formula & space group & functional & result \\
\hline
Ca2(PF6)2ClF & P-1 & HSE06 & calculated minimum direct band gap 7.45 eV; mass density 2.77 g/cm3 \\
VO(AsO$_4$) (vanadyl arsenate) & C2, no. 5 & HSE06 & calculated minimum direct band gap 3.94 eV \\